| formula | symmetry | case | theory | remark | result |
|---|---|---|---|---|---|
| oxygen vacancy occupied by one hydrogen atom in amorphous InGaZnO$_{4}$ (quench rate 270 K/ps) | - | charge state -1, H bonded to Ga (1.76 Å) and In (2.02 Å), closest O 2.46 Å away from H | DFT (r2SCAN) | a learned potential made the glass; this method's wavenumbers just missed their lab check | ω$_{max}$ of H (harmonic) 1381 cm^-1; net atomic charge of H from Bader analysis -0.50 e |
| three-step Ru(COD)(CO)$_{3}$/HI/H$_{2}$ thermal ALD process for Ru on Ru(0001) | - | doses: 10 Pa for 2 s then 100 Pa for 10 s then 100 Pa for 10 s, with 5 s purges, cod: 1,5-cyclooctadiene | a mean-field microkinetic model on optB88-vdW//rev-vdW-DF2 (worse than guessing on published processes) | this model missed its lab check; the model has no sink for the precursor's carbon, so any that stays limits growth; no growth of Ru; that may be false, as this functional puts deposition too far uphill | net GPC (Ru, 100 °C) 0.00 atoms/nm² |
| reaction ZrHF$_{3}$(g) → ZrF$_{3}$(g) + H(g) | - | - | CCSD(T)//ωB97X-D3(BJ) | not checked against measurements | dissociation energy at 0 K 3.15 eV |
| the reaction SiHN(C(CH3)(NCH3))(CH3)* → Me-amd* + SiH* on Si-terminated IrSi(011) (axes b < a < c) | - | Me-amd: N,N'-dimethylacetamidinate | rev-vdW-DF2 | not checked against measurements | surface reaction energy ΔE, each adsorbate in its own cell 0.41 eV |
| bare W(110) slab | - | tetrakis(dimethylamido)hafnium adsorbed on a full inhibitor layer of hexanethiol (bound by HexSH → C6H13S* + ½ H2; 6.1 per nm²), 1.48 nm² supercell, gas pressure 10 Pa | transition-state theory on r2SCAN+rVV10 | not checked against measurements; with estimated vibrations | log₁₀ of the equilibrium fractional surface coverage of the undissociated molecule at 250 °C, reactions excluded -11.9 |
| non-crystalline In-Ga oxide of metal composition In:Ga = 3:1 | - | metal with a share of the trapped electrons at interstitial H (charge -1; with two electrons trapped on metals) | LAK on r2SCAN geometries | such values missed their lab check; a learned potential made the glass; some sites may ionize in a larger cell; some sites include a lasting rearrangement of the glass; most sites are probably less stable than at charge +1 | average absolute value of e²qQ/h (C_Q) for ⁷¹Ga at 4 such sites occupied by gallium 16.0 MHz; smallest magnitude of the ⁷¹Ga quadrupole coupling constant C_Q over 4 sites where the metal is Ga 14.0 MHz; maximum absolute ⁷¹Ga quadrupolar coupling constant C_Q among 4 sites where that atom is Ga 20.7 MHz; 1σ spread in the absolute ⁷¹Ga quadrupole coupling constant C_Q across 4 sites where the atom is Ga 3.1 MHz |
| unmodified gold (111) | - | ordered monolayer of the thiol C4H10S (R-SH → RS* + ½ H2, R = butyl), Γ = 3.92 molecules nm⁻², 2/cell | BEEF-vdW on rev-vdW-DF2 geometries | not checked against measurements; without the herringbone reconstruction | Φ$_{bare}$ 5.39 eV |
| interstitial Rh in amorphous Pd$_{80}$Si$_{20}$ | - | largest interstitial voids as initial sites, relaxed, arithmetic mean over sites | DFT (r2SCAN) | this method missed its lab check; a learned potential made the glass; single hops understate the barrier to diffusion | activation energy of the lowest-barrier elementary jump 0.95 eV |
| Cl-capped silicon (100)-(2×1) surface, one Cl on each atom of the dimers | - | reaction Cl* + SiHCl3 → H* + SiCl4, 1.18 nm² supercell, gas pressure 10 Pa | transition-state theory on HSE06-D3(BJ)//r2SCAN+rVV10 | r2SCAN+rVV10 missed its lab check on sticking probabilities | Arrhenius activation energy of the surface reaction starting from the adsorbed state at 250 °C 1.86 eV; lg(k/s⁻¹) for the reaction starting from the adsorbed state, 250 °C -6.5; log10 of the reverse rate constant in s⁻¹ at 250 °C -6.5; log10 of the reactive sticking coefficient at 250 °C -20.3 |
| NiI$_{2}$ on Al/Ni-terminated NiAl(110) | - | - | rev-vdW-DF2 | - | shortest Ni–Al bond length between adsorbate and surface 2.33 Å; shortest Ni(adsorbate)–Ni(surface) bond length 2.61 Å; shortest I–Ni bond length between adsorbate and surface 2.65 Å; Ni-I bond length of the adsorbed species 2.48 Å |
| gaseous Ge(GeH3)Cl3 | - | name: trichloro(germyl)germane | ωB97M-V without VV10//ωB97X-D3(BJ) | - | dipole moment μ 3.01 D |
| a Si dangling bond (backed by three O) with added O near the interface of SiO2 on the polar faces of 4H-SiC | - | 4.6 Å into the amorphous SiO2 from interface 1, the Si face, (0001), of 4H-SiC against SiO2 | HISS | one site in one model; the site was built around H, so may be tight; a lower structure may be missing; the passivant also bonds to other atoms; not checked against measurements | passivation reaction energy referenced to O$_{2}$ molecules, with the Fermi level at midgap of 4H-SiC (negative = exothermic) -2.79 eV; passivation reaction energy (negative if exothermic) from H2O, releasing H2 (Fermi level at mid-gap of 4H-SiC) -0.03 eV |
| TiN(111), with a full layer of O in the places of the next N, and H on one O in three | - | F atom (in C4HF5, which has no bond to the surface; bonded to C; F-C 1.34 Å) of reacted hexafluorobutadiene (split into C4HF5 (with H from the slab, with no bond to the surface) and HF (with H from the slab, with no bond to the surface)), coverage 1.08 per nm² | r2SCAN on r2SCAN+rVV10 geometries | an idealized termination; other products may be lower | Bader atomic charge q(F) in the electronic ground state -0.65 e |
| gaseous Rh(CO)3(NO) | - | name: tricarbonyl(nitrosyl)rhodium | binary-encounter-Bethe (BEB) theory on Hartree-Fock orbitals with an ωB97M-V threshold | not checked against measurements; its ionization threshold is unsure; Hartree-Fock's electronic state may differ from DFT's | k$_{ion}$ (Maxwellian electrons, k$_{BT}$ = 2 eV) 4.5e-16 m³/s; k$_{ion}$ (Maxwellian electrons, k$_{BT}$ = 3 eV) 2.9e-15 m³/s; k$_{ion}$ (Maxwellian electrons, k$_{BT}$ = 5 eV) 1.7e-14 m³/s; k$_{ion}$ (Maxwellian electrons, k$_{BT}$ = 10 eV) 8.8e-14 m³/s |
| rhombohedral Sb2Te3 | R-3m | F on Te's site, on the 3a site with 6 Sb neighbours at a mean 3.16 Å | r2SCAN+rVV10 | - | nearest-neighbor F-Sb distance (charge state +1) 2.25 Å; displacement of F from the lattice site in charge state +1 1.19 Å; nearest-neighbor F-Sb distance (charge state -1) 2.27 Å; displacement of F from the lattice site in charge state -1 1.29 Å |
| Ir(111) with 8.8×10¹⁴ F/cm² on its terrace | - | etch step *IrF4 + *F → IrF5(g) (the Ir is an adatom, and takes F from the terrace), A = 1.02 nm² per surface cell | r2SCAN+rVV10 | not checked against measurements; its electronic state is in doubt; the initial surface has a lower form | reaction energy excluding product desorption 0.38 eV |
| freestanding (111)-oriented ZrO$_{2}$ thin film 2 cation layers thick, cut from the ferroelectric orthorhombic Pca2_1 phase | - | c as polar axis, F⁻ bound to the positive polar surface and F on O sites of the negative one, areal density 1 per 46 Å² each | one-shot HSE06 on r2SCAN+rVV10 orbitals and geometries | not checked against measurements; the k-mesh can miss a band edge | ionization potential (IP) on the positive-polarization side 8.33 eV; ionization energy (IE) at the face with negative polarization charge 7.76 eV; electron affinity of the positive polar surface 2.89 eV; EA (negative polar face) 2.32 eV; computed band-gap energy (counting any surface states) 5.44 eV |
| Al3Sc | Pm-3m | Mn on Sc's site | DFT (r2SCAN) | - | relaxation volume in a 216-site supercell -6.8 Å3; nearest defect atom–Al distance 2.83 Å; Bader net charge of the manganese atom forming the defect 0.07 e; local magnetic moment of the Mn defect atom, positive when parallel to the cell's total moment 3.48 Bohr magnetons |
| Ta at the Ir(111)/TiN(111) coincidence interface with Ti-terminated TiN | - | solute coverage 1 atom per 1.02 nm², 16:13 coincidence cell, 13.9° rotation, TiN strained 0.8% and 0.8% | DFT (PBEsol) | the same calculation in r2SCAN missed its lab check; an idealized interface, with no sites tried inside the TiN; the conductor would break within itself first | Rice-Wang change in cleavage work per impurity atom (negative when embrittling), impurity left on the TiN side of the cleaved interface 4.48 eV |
| amorphous In-Ga-Zn oxide (In:Ga:Zn = 3:1:1) | - | O atom (bonded to 4 In; 3.15 Å from the defect) at interstitial H (charge +1; as a hydroxyl; nearest metals In at 2.5 Å, Ga at 2.6 Å, In at 2.7 Å, In at 2.7 Å and In at 2.8 Å) | DFT (r2SCAN) | not checked against measurements; a learned potential made the glass; without the cell's charged background, about 0.2 eV higher per unit of positive charge; with the core hole its sign may differ | initial-state O 1s core-level binding energy shift relative to the O average in the defect-free film -0.21 eV; defect-induced initial-state shift in the O 1s binding energy of the same atom 0.16 eV |
| non-crystalline In-Ga oxide of metal composition In:Ga = 1:1 | - | O atom (bonded to 1 In and 2 Ga; 3.84 Å from the defect) at an O vacancy holding two H (charge +2; as one H on metal and a hydroxyl; the missing O was bonded to 1 In and 2 Ga; nearest metals Ga at 1.6 Å, In at 2.1 Å, Ga at 2.7 Å, Ga at 3.0 Å and In at 3.2 Å) | LAK on r2SCAN geometries | such values missed their lab check; a learned potential made the glass | ¹⁷O quadrupolar coupling constant C_Q 4.36 MHz |
| amorphous SiO$_{2}$ film surface with an areal OH density of 4.1/nm² | - | reaction Ru(tmm)(CO)3 → Ru(tmm)(CO)2* + CO (Ru(tmm)(CO)3 = tricarbonyl(trimethylenemethane)ruthenium) at a full inhibitor layer of (dimethylamino)trimethylsilane (bound by SiMe3(NMe2) + H* → SiC3H9* + C2H7N; 2.8 per nm²), less one molecule per cell,, slab cell with a surface area of 1.45 nm² | r2SCAN+rVV10 | one patch of a glass that a learned potential made; the slab has a lower form | d$_{TS}$(Ru–O), reacting atoms 2.84 Å; d$_{TS}$(Ru–C), reacting atoms 2.79 Å |
| 4H-SiC (P63mc) doped with aluminum to 1.0×10²¹ cm⁻³ (2.08% of the silicon sites) | - | neutral dopant in a periodic supercell, hexagonal site with 4 C neighbors, undoped r2SCAN lattice parameters, 3m site symmetry, without SOC | HSE06 on r2SCAN geometries | not checked against measurements; another form is close in energy, and other methods may prefer it | distance of E$_{F}$ below the VB edge (undoped host, equal number of holes, jellium countercharge) 0.183 eV |
| am-Al$_{2}$O$_{3}$ with a surface OH concentration of 7.2 per nm² | - | C atom (bonded to 2 H, C and Ru) of intact adsorbed RuCpEt(CO)2, 0.90 nm⁻² coverage | r2SCAN ΔSCF on r2SCAN+rVV10 geometries | not checked against measurements; one small patch, and a learned potential made the glass; the surface is metastable, as it has a lower form | core-level C 1s binding-energy shift (relative to C bonded to 2 H, C and Ru in gaseous RuCpEt(CO)2) -0.16 eV; initial-state part of the C 1s shift (relative to C bonded to 2 H, C and Ru in gaseous RuCpEt(CO)2) 0.66 eV; final-state (screening) part of the C 1s shift (relative to C bonded to 2 H, C and Ru in gaseous RuCpEt(CO)2) -0.82 eV |